ωB97M-V/SMD//B3LYP-D4 gives Si(SiH3)2(OH)-H + H2O (aqueous Si–H cleavage, H3PO4-assisted, Si cluster model) (explicit solvation by 3 further H2O, 1 mol dm⁻³ etchant, by an associative mechanism) (remark: this method missed its lab check) a Gibbs energy barrier at 25 °C (largest rise from the reactants or any minimum reached first) of 107.5 kJ/mol, a log10 of the Eyring rate per bond in s⁻¹ (25 °C, 1 mol/L of etchant) of -6.0 and a log10 of the second-order Eyring rate constant per bond in L mol⁻¹ s⁻¹ (25 °C, dilute limit) of -6.0. GGA-PBEsol gives Au-doped Σ11 (332)[1-10] symmetric tilt grain boundary in bcc Mo (1 solute atom per 0.93 nm²) (remark: only its sign in r2SCAN was checked against measurements) a Rice-Wang change in the work of separation per solute atom (negative if embrittling) (solute at its most stable site on either fracture surface) of -0.79 eV. r²SCAN predicts that nitrogen vacancy near the Al2O3/GaN(0001) interface (d = 0.9 Å into GaN, interface 2: N-polar GaN(000-1)/Al2O3) (remark: one site in one model; includes a wider rearrangement of the stack; the defect moves or rebonds away from this site; an unsure charge correction; the same calculation in HSE06 missed its lab check) has a transition level above valence band of GaN (+3/+1) of 0.76 eV. LC-ωPBE-D3(BJ)/SMD//B3LYP-D4 gives the oxidation of SiH3-H at the Si-H bond by aqueous H2O2 in the presence of HF (extra explicit H2O: 3, etchant: 1 M and preassociated, oxidation: single-step) (remark: this method missed its lab check; the change with temperature is unreliable) a log10 of the Eyring rate per bond in s⁻¹ (80 °C, 1 mol/L of preassociated etchant) of -11.5. r²SCAN gives substitutional Hf on the Al site paired with a La vacancy defect in rhombohedral perovskite LaAlO3 (charge -2, atom: O with 1 Al at 1.81 Å, 1 Hf at 1.97 Å and 3 La at 2.71 to 2.78 Å, 2.0 Å from the defect) a Bader charge of O (ground state) of -1.43 e and a change in the Bader charge of O (from the perfect crystal) of 0.12 e. r2SCAN+rVV10 on r2SCAN geometries predicts that one impact of a neutral 50 eV Ar atom on rearranged form of amorphous Si3N4 with NH2 and NH (incident at 75° from the normal, on a line that passes 0.93 Å from H 0.8 Å below the top and 1.55 Å from N 1.4 Å below the top, slab at 0 K, at the moment of the greatest force on the projectile) (remark: not checked against measurements; one trajectory, not a mean; a learned potential made the glass) has a potential energy (relative to the slab at rest and the projectile far away) of 5.37 eV. HISS gives substitutional Os on the Ti site in rutile TiO2 (M_tot = 0 μ_B at q = +4, M_tot = 1 μ_B at q = +3) (remark: an unsure charge correction; depends on the cell's size; the host also self-traps holes; such barriers missed their lab check, and real ones can be far lower) a classical capture barrier from the configuration-coordinate curves (hole capture at charge +3) of 0.01 eV and a Marcus capture barrier (hole capture at charge +3) of 0.01 eV. ωB97M-V/SMD//B3LYP-D4 predicts that the second transition state in the aqueous cleavage of the Hf-O bond of Hf(OH)3-OZr(OH)3 (a cluster model of doped or mixed HfO2) by HF2⁻ (3 further explicit waters, etchant at 1 mol/L, a path on which the metal first binds the new group; at this point: Hf-F forms) has a Hf-O Wiberg bond order (bond to the leaving group) of 0.45, an intrinsic atomic orbital charge on the central Hf of 1.74 e, an intrinsic atomic orbital charge on the leaving O of -0.84 e and a Hf-F Wiberg bond order (forming bond) of 0.10. LAK on r2SCAN geometries predicts that an O atom (bonded to 2 In and 1 Ga at 1.82 to 2.14 Å) in amorphous mixed oxide of indium, gallium and zinc in the atomic proportions 3:2:1 (pristine structure from quench run 4) (remark: such values missed their lab check; a learned potential made the glass) has a quadrupole coupling C_Q of ¹⁷O of 4.96 MHz. TASK predicts that hydrogen interstitial near the heterointerface of an amorphous Y2O3 film on amorphous SiO2 (2.0 Å deep in the amorphous SiO2 measured from interface #1, number of bonds: 1 to O for charge +1 e, 1 to Si for charge -1 e) (remark: one site in one model; includes a wider rearrangement of the stack; not converged with the cell's size; the same calculation in HSE06 missed its lab check) has a transition level above valence band of amorphous Y2O3 (+1/-1) of 2.41 eV. DD-PBE0 gives F_O in a-In2O3 (averaged across sites) (remark: a learned potential made the glass; not checked against measurements; the sites that gave a value needn't be typical; some of the neutral vacancies are shallow in r2SCAN, and may ionise in a larger cell) a Fermi level, counted upwards from the conduction band minimum, at which the ion takes two electrons and parts into a neutral O vacancy and a distant ion (charge +1) of 0.64 eV. PBEsol ΔSCF on r2SCAN+rVV10 geometries gives an O atom (bonded to C) of intact adsorbed CO on Co(0001) (clean surface) (surface coverage 1.19 nm⁻²) (remark: not checked against measurements) a core-level O 1s binding-energy shift (relative to O bonded to C in gaseous CO, after adding the adsorbate-free surface's work function) of -6.88 eV. HSE06 predicts that substitutional Na on the Al site in alpha-Al2O3 (M_tot = 2 μ_B at q = 0, M_tot = 1 μ_B at q = -1) (remark: such energies were too low in their lab check) has a vertical emission energy if radiative (electron capture at charge 0) of 5.57 eV, a vertical photoionization energy (electron release from charge -1) of 7.99 eV, a vertical emission energy if radiative (hole capture at charge -1) of 0.13 eV and a vertical photoionization energy (hole release from charge 0) of 2.55 eV. r²SCAN gives RhAl [Pm-3m] (under [111] uniaxial tensile stress) a transverse strain (along [1-10], at 1% tensile strain) of -0.3 %, a transverse strain (along [1-10], at 2.5% tensile strain) of -0.6 %, a transverse strain (along [1-10], at 5% tensile strain) of -1.3 %, a transverse strain (along [1-10], at 7.5% tensile strain) of -1.9 %, a transverse strain (along [1-10], at 10% tensile strain) of -2.5 % and a transverse strain (along [1-10], at 12.5% tensile strain) of -3.1 %. RPBE//r2SCAN+rVV10 gives the etch step (*Si)2(*SiF)SiF + CF2(g) → (*Si)(*SiF)SiF-CF2-*Si (CF2 inserting into the Si-Si back bond) on (2×1) Si(100) with one fluorine atom chemisorbed on each atom of the surface dimers (1.18 nm² slab model) (remark: r2SCAN+rVV10 missed its lab check on barriers; a barrierless path may exist; a lower path may exist) an activation barrier (from the adsorbed state) of 0.52 eV, a transition-state energy (relative to the separated reactants) of 0.70 eV, a reverse barrier of 1.53 eV and an overall barrier (largest rise from any state to a later one) of 0.70 eV. r2SCAN with a full core hole gives an O atom (neighbours Zn at 2.00 Å (which has 5 O), Zn at 2.02 Å (5 O), Zn at 2.06 Å (4 O), Zn at 2.17 Å (5 O), In at 2.17 Å (6 O)) in amorphous InZnO_x (In/Zn = 1/5) (no defects, quench #3, broadening = 1 eV, energy calibrated to expt. ZnO peak) (remark: not checked against measurements; a learned potential made the glass) a peak cross-section of the O K-edge absorption (1st of 2 peaks) of 0.81 Mb and a peak cross-section of the O K-edge absorption (2nd of 2 peaks) of 1.02 Mb. r²SCAN gives substitutional Zr on the La site paired with a La vacancy defect in hexagonal La2O3 [P-3m1] (global-minimum configuration found for each charge state) (remark: the supercell may bias an open shell's anisotropy; not checked against measurements) a slope of the formation energy with tensile biaxial strain in the (001) plane (charge -3, Fermi level at the valence band top) of -182 meV/%, a slope of the formation energy with tensile strain under uniaxial stress along [100] (charge -3, Fermi level at the valence band top, minimum over orientations) of -49 meV/% and a slope of the formation energy with tensile strain under uniaxial stress along [100] (charge -3, Fermi level at the valence band top, maximum over orientations) of -21 meV/%. RPBE predicts that diffusion of the Si self-interstitial along the coincidence interface of B20 CoSi(001) with TiN(001) (4:9 supercell match, relative rotation 0°, with the strain (-2.4% and -2.4%) applied to TiN) (remark: the same calculation in r2SCAN missed its lab check; an idealized interface; not relaxed in its magnetic state; the defect's lowest form includes an antisite, and might come apart; the interface was relaxed in a higher electronic state) has a migration barrier in the easiest direction minus the bulk's of 0.90 eV and a migration barrier in the easiest direction minus the bulk's, plus the segregation energy of -3.34 eV. HISS gives interstitial F in CaF2 [Fm-3m] (net spin 0 μB at charge +1 and 1 μB at charge 0) (remark: the spin is unsure; may be a broken-symmetry spin state; such values missed their lab check) a relaxation energy (charge +1, from the geometry of charge 0) of 1.98 eV and a relaxation energy (charge 0, from the geometry of charge +1) of 3.21 eV. rev-vdW-DF2 gives an ordered monolayer of the carboxylic acid C12H25NO2 (R-COOH → RCOO* + ½ H2, R = 11-aminoundecyl) on bare RuAl(110) (remark: not checked against measurements; r2SCAN+rVV10's magnetism here may be an artefact; a small difference, which magnifies errors) a reaction energy per added molecule (on going from 3.19 to 3.99 per nm², negative if favourable) of -2.8 eV and a reaction energy per added molecule (on going from 3.99 to 5.32 per nm², negative if favourable) of -2.5 eV. HSE06 on r2SCAN geometries gives an In atom (with a share of the trapped electrons; neighbours O at 2.16, 2.17, 2.30 and 2.36 Å; nearest metal Ga at 2.66 Å; 4.73 Å from the defect) at an O vacancy holding one H (charge -1; as H on metal; the missing O was bonded to 2 In and 1 Ga; nearest metals In at 2.0 Å, Ga at 2.2 Å, In at 2.3 Å, In at 3.4 Å and Ga at 3.6 Å) in amorphous mixed oxide of indium, gallium and zinc in the atomic proportions 3:1:1 (remark: such values missed their lab check, which had only other elements; a learned potential made the glass; metals trap two of the electrons, and in HSE06 such forms are almost never as stable as charge +1) a quadrupole coupling C_Q of ¹¹⁵In of -324 MHz and a field-gradient asymmetry η of 0.40. TASK gives an O vacancy with added H and F near the interface of orthorhombic Hf0.5Zr0.5O2(100) on amorphous SiO2 (0.3 Å into the orthorhombic Hf0.5Zr0.5O2 from interface 1) (remark: one site in one model; a metastable level in HSE06; the same calculation in HSE06 missed its lab check) a transition level above valence band of orthorhombic Hf0.5Zr0.5O2 (+2/+1) of 4.43 eV, a transition level above valence band of orthorhombic Hf0.5Zr0.5O2 (+1/0) of 1.73 eV, a transition level above valence band of orthorhombic Hf0.5Zr0.5O2 (0/-1) of 4.73 eV and a transition level above valence band of orthorhombic Hf0.5Zr0.5O2 (-1/-2) of 4.32 eV. r2SCAN on HSE06 geometries gives substitutional Mn on the Ga site paired with a N vacancy defect in wurtzite GaN (charge +3, spin 2, about Cs symmetry, nucleus: Ga with 4 N at 1.92 to 1.95 Å, 3.26 Å from the atom with the most spin, mean of 2 alike) a quadrupole coupling eQVzz/h of ⁶⁹Ga of -9.31 MHz and a net spin on the atom (in its Voronoi cell) of 0.015 electrons. ωB97X-D3(BJ) predicts that the gas-phase reaction Ru(EtCp)(dmpd) + SiH(NH2)3 → RuH(EtCp) + Si(NH2)3(CH(C(CH2)(CH3))2) (second reactant: a molecular model of a hydride on nitride; surface modeled: silicon nitride; dmpd: 2,4-dimethylpentadienyl) has a reaction entropy at 298 K and 1 bar of 50.9 J/(mol K) and a zero-point contribution to the reaction enthalpy of -10.6 kJ/mol. GGA-PBEsol predicts that the band of the C-H stretch of CH3 bonded to N (the lower in wavenumber of 2 such; one mode per cell) at the reacting site after the step Ge-H* + Hf(NEtMe)4 → Ge-NEtMe* + HfH(NEtMe)3 on Ge(100)-(2×1), with one H on each dimer atom (1.3 nm² cell) (remark: the product may have lower forms) has a mean length of the stretching bonds of 1.114 Å. rev-vdW-DF2 predicts that the band of the Si-O stretch of OH bonded to Si (2 modes per cell) at the reacting site after the step O-MoCl4* + H2O → O-MoCl3(OH)* + HCl (earlier: MoCl5 binds at O-H and loses Cl as HCl) on hydroxylated α-cristobalite SiO2(101) (single silanols, 4.9 OH/nm²) (A_cell = 1.6 nm²) (remark: the product may have lower forms) has a mean length of the stretching bonds of 1.644 Å. r2SCAN+rVV10 predicts that Ta(NMe2)5 adsorbed on bare In0.5Ga0.5As(110) (coverage 0.51 per nm², intact) (remark: the alloy is an ordered stand-in) has a shortest bond from adsorbate Ta to surface As of 3.06 Å, a shortest bond from adsorbate N to surface In of 2.25 Å, a largest change in Ta-N bond length on adsorption of 0.293 Å and a largest change in C-N bond length on adsorption of 0.030 Å. HSE06 on r2SCAN geometries predicts that an O atom (bonded to 2 Ga; to 1 In and 2 Ga without the defect; 3.87 Å from the defect) at interstitial H (charge -1; as a hydroxyl; nearest metals Ga at 2.3 Å, Zn at 2.6 Å, Ga at 2.6 Å, In at 2.8 Å and Zn at 2.9 Å) in amorphous mixed oxide of indium, gallium and zinc in the atomic proportions 1:4:1 (remark: such values missed their lab check; a learned potential made the glass; metals trap two of the electrons, and in HSE06 such forms are almost never as stable as charge +1; includes a lasting rearrangement of the glass) has a quadrupole coupling C_Q of ¹⁷O of 5.50 MHz. GGA-PBEsol gives H diffusion along the coincidence interface of Ir(111) with N-terminated WC-type TaN(0001) (matched at 16:13 surface cells, rotated by 13.9°, TaN strained by 2.7% and 2.7%) (remark: the same calculation in r2SCAN missed its lab check; an idealized interface) a segregation energy from its most stable site in bulk Ir (negative if bound) of -1.22 eV. optB88-vdW//rev-vdW-DF2 gives the reaction Rh(cod)(Cp)* → Rh(cyclo[CH2CH2CHCHCH2CHCHCH])(Cp)* + H* on Rh(211) precovered with 11.2 H per nm² (1.78 nm² cell, cod: 1,5-cyclooctadiene) (remark: the same calculation in rev-vdW-DF2 missed its lab check on clean surfaces' barriers; an adsorbate's ring lies on the surface, and has nearly left its metal; the barrier may be too high, as the path starts above the reactants' lowest state) an activation barrier from the adsorbed reactant of 1.00 eV. PBE0-D3(BJ)/SMD//B3LYP-D4 gives the aqueous cleavage of the Si-Si bond of Si(OH)F-Si on an edge of a ten-atom cage cut from silicon and capped with H, as on a (100) face (a cluster model of silicon) by acid hydrolysis with H3O⁺ (3 further explicit waters, etchant at 1 mol/L, associative path) (remark: this method missed its lab check; probably too high, as the hydronium must stay beside the bond) a Gibbs energy barrier at 25 °C (largest rise from the reactants or any minimum reached first) of 121.7 kJ/mol and a log10 of the Eyring rate per bond in s⁻¹ (25 °C, 1 mol/L of etchant) of -8.5. r2SCAN+rVV10 predicts that (001)-oriented polar orthorhombic Hf0.5Zr0.5O2 (space group Pca2_1) between short-circuited oxygen-terminated IrO2(100) electrodes (8 cation planes thick, ordered alloy, rutile IrO2 strained to fit the film, abrupt single-domain model, polarization counted from cubic fluorite, with 1/2 O added for each outermost cation at its top interface, polarized toward the top interface, reached by spontaneous reversal from the opposite polarity, at the interface that the polarization points toward) (remark: not checked against measurements; the film reconstructed here) has an areal density of contacts from the film's Hf to the electrode's O of 3.8 per nm², a shortest length of contacts from the film's Hf to the electrode's O of 2.07 Å, a mean length of contacts from the film's Hf to the electrode's O of 2.34 Å, an areal density of contacts from the film's Zr to the electrode's O of 3.8 per nm², a shortest length of contacts from the film's Zr to the electrode's O of 2.18 Å and a mean length of contacts from the film's Zr to the electrode's O of 2.26 Å.